Calculations on tetragonal FeNi3 (I4/mmm, no. 139) with LAK yield a D(E) averaged from about 0.2 eV below to about 0.2 eV above E_F of 0.745 states/eV per atom, an average Fermi velocity of 3.104 10⁵ m/s, a degree of spin polarisation around E_F of -66.79 % and a largest single-site spin moment (m_max) of 3.138 μB. Experiment gives Fe0.25Ni0.75 (Pm-3m) an ordered moment of 3.1 μB (single crystal, for Fe, 300 K, atomically ordered, neutron scattering).
Calculations on VWN2 (P4/mmm) with PBEsol yield a D(E) averaged from about 0.2 eV below to about 0.2 eV above E_F of 0.763 states/eV per atom, an average Fermi velocity of 4.214 10⁵ m/s, a degree of spin polarisation around E_F of 20.39 % and a largest single-site spin moment (m_max) of 0.784 μB.
With vdW-DF2, we obtain for orthorhombic SiTi (Cmmm, no. 65) (biaxial ε_∥ = +2%, (100) plane) a D(E) averaged from about 0.2 eV below to about 0.2 eV above E_F of 0.662 states/eV per atom and a mean biaxial stress (tension positive) of 3.072 GPa.
With WC, we obtain for hexagonal AlPdY a D(E) averaged from about 0.2 eV below to about 0.2 eV above E_F of 0.684 states/eV per atom.
With PBE, we obtain for hexagonal MoP (ε_biax = -2.25% in the (0001) plane, all other strains zero) a D(E) averaged from about 0.2 eV below to about 0.2 eV above E_F of 0.360 states/eV per atom, an average Fermi velocity of 6.610 10⁵ m/s, a strain energy E_s of 23.09 meV atom⁻¹ and a mean biaxial stress (tension positive) of -11.64 GPa.
With PBEsol, we obtain for monoclinic ordered PtGe0.25Si0.75 (Pm, no. 6) a D(E) averaged from about 0.2 eV below to about 0.2 eV above E_F of 0.232 states/eV per atom.
With PBE, we obtain for hexagonal Sm (P63/mmc, no. 194) a D(E) averaged from about 0.2 eV below to about 0.2 eV above E_F of 7.018 states/eV per atom, an average Fermi velocity of 0.691 10⁵ m/s, a degree of spin polarisation around E_F of 82.29 % and a largest single-site spin moment (m_max) of 5.716 μB. Experimentally, Sm (phase not stated) has an ordered moment of 0.15 μB (for Sm, cubic sites, total moment (4f plus conduction), form factor extrapolated to zero angle, neutron diffraction).
With rSCAN, we obtain for orthorhombic AlCN3Nb3 (Pmm2, no. 25) a D(E) averaged from about 0.2 eV below to about 0.2 eV above E_F of 0.325 states/eV per atom.
With PBEsol, we obtain for tetragonal AlLa2MnO6 (P4/mmm, no. 123) (P = 8 GPa) a D(E) averaged from about 0.2 eV below to about 0.2 eV above E_F of 0.238 states/eV per atom, a degree of spin polarisation around E_F of -54.60 % and a largest single-site spin moment (m_max) of 2.640 μB.
With r2SCAN, we obtain for IrNi3Si4 (R3) a D(E) averaged from about 0.2 eV below to about 0.2 eV above E_F of 0.259 states/eV per atom.
Calculations on tetragonal In5IrLa (P4/mmm, no. 123) (biaxial ε_∥ = +0.8%, (001) plane) with PBEsol yield a D(E) averaged from about 0.2 eV below to about 0.2 eV above E_F of 0.335 states/eV per atom, a strain energy E_s of 1.256 meV atom⁻¹ and a mean biaxial stress (tension positive) of 1.100 GPa.
Calculations on tetragonal Ba2CuHgO4 (P4/mmm, no. 123) (ε_[100] = +1.5%, uniaxial) with PBEsol yield a D(E) averaged from about 0.2 eV below to about 0.2 eV above E_F of 0.090 states/eV per atom and a strain energy E_s of 1.276 meV atom⁻¹.